First-principles data

Q: What does r2SCAN give for an additional Mg atom in BPSG containing three B and two P atoms for every 14 Si atoms (q = 0, ensemble mean over amorphous models, lowest-energy site in each) (remark: this method missed its lab check; the glass is a bond-switching model)?
A: The distance from Mg to its nearest atom is 1.89 Å.

Task: estimate the r2SCAN result for magnesium interstitial in amorphous La2Si2O7 (q = 0, ensemble mean over amorphous models, lowest-energy site in each) (remark: this method missed its lab check; a learned potential made the glass).
Answer: distance from Mg to its nearest atom 2.00 Å